Calculated properties

At the LDA level, CoPtGe2Si2 (space group R-3m, rhombohedral) shows an average DOS within approximately ±0.2 eV of the Fermi level of 0.245 states/eV per atom.

At the BLYP level, diplatinum silicide (space group I4/mmm, tetragonal) (ε_biax = +2.4% in the (100) plane) shows an average DOS within approximately ±0.2 eV of the Fermi level of 0.266 states/eV per atom, an average Fermi velocity of 10.57 10⁵ m/s, a ΔE vs. the undeformed cell of 6.522 meV per atom and an average in-plane stress (tensile positive) of 2.522 GPa.

At the r2SCAN+rVV10 level, 3R-TaS2 (space group R3m) (-1% biaxial strain in the (0001) plane) shows an average DOS within approximately ±0.2 eV of the Fermi level of 0.726 states/eV per atom, an average Fermi velocity of 2.772 10⁵ m/s, a ΔE vs. the undeformed cell of 3.657 meV per atom and an average in-plane stress (tensile positive) of -2.905 GPa.

At the r2SCAN+rVV10 level, the magnesium cadmium palladium silicide MgCdPd3Si (space group R3m, rhombohedral) (+1.6% [1-100] uniaxial strain) shows an average DOS within approximately ±0.2 eV of the Fermi level of 0.201 states/eV per atom.

According to HSE06, intermetallic La2Rh3Al (space group R-3m, rhombohedral) has an average DOS within approximately ±0.2 eV of the Fermi level of 0.281 states/eV per atom.

At the r2SCAN-L level, intermetallic BaIr2Cu (space group R3m, rhombohedral) (ε_biax = -3.6% in the (0001) plane) shows an average DOS within approximately ±0.2 eV of the Fermi level of 0.996 states/eV per atom, an average Fermi velocity of 2.679 10⁵ m/s, a ΔE vs. the undeformed cell of 68.86 meV per atom and an average in-plane stress (tensile positive) of -13.73 GPa.

According to LDA+SOC, intermetallic Ta2VMo3 (space group P4/mmm, tetragonal) (constrained to the Ta2NbMo3 lattice) has an average DOS within approximately ±0.2 eV of the Fermi level of 0.744 states/eV per atom.

At the PBEsol level, intermetallic VZn3 (space group Pm-3m, cubic) shows an average DOS within approximately ±0.2 eV of the Fermi level of 0.474 states/eV per atom and an average Fermi velocity of 3.751 10⁵ m/s.

According to AM05, intermetallic Hf4Fe (space group I4/m, tetragonal) (6 GPa) has an average DOS within approximately ±0.2 eV of the Fermi level of 1.064 states/eV per atom, a spin polarization near the Fermi level of 2.60 % and a largest atomic spin magnetic moment of 0.213 μ_B.

According to HSE06, intermetallic BaAuInGa2 (space group Imm2, orthorhombic) has an average DOS within approximately ±0.2 eV of the Fermi level of 0.353 states/eV per atom.

According to BLYP, the molybdenum cobalt silicide Mo4CoSi (space group I422, tetragonal) has an average DOS within approximately ±0.2 eV of the Fermi level of 1.028 states/eV per atom.

According to HLE17, Ge5Sn3 (space group P-4m2) has an average DOS within approximately ±0.2 eV of the Fermi level of 0.070 states/eV per atom.

According to HSE06, NiAgIn4 (space group P4/mmm) (at 3 GPa) has an average DOS within approximately ±0.2 eV of the Fermi level of 0.274 states/eV per atom.

According to HSE06, the ytterbium nickel silicide YbNi2Si2 (space group I4/mmm, tetragonal) has an average DOS within approximately ±0.2 eV of the Fermi level of 0.487 states/eV per atom.

At the PBEsol level, the hafnium cobalt nickel silicide HfCoNiSi3 (space group R3m, rhombohedral) (ε_biax = -0.5% in the (0001) plane) shows an average DOS within approximately ±0.2 eV of the Fermi level of 0.346 states/eV per atom, a ΔE vs. the undeformed cell of 0.636 meV per atom and an average in-plane stress (tensile positive) of -1.345 GPa.

At the r2SCAN level, intermetallic Mg2PtZn3 (space group R-3m, rhombohedral) shows an average DOS within approximately ±0.2 eV of the Fermi level of 0.250 states/eV per atom.